Task: estimate the PBEsol result for orthorhombic CoNi3GeSi3 (space group Imm2) (remark: doubtful: the cell and its end members may not have kept one structure).
Answer: mixing enthalpy with respect to Amm2 Ni4GeSi3 and Amm2 Co4GeSi3 -29.23 meV/atom

Task: estimate the LAK result for orthorhombic Co2Ni2GeSi3 (space group Amm2) (remark: doubtful: it includes the strain energy of another functional's geometry).
Answer: mixing enthalpy with respect to Amm2 Ni4GeSi3 and Amm2 Co4GeSi3 -22.13 meV/atom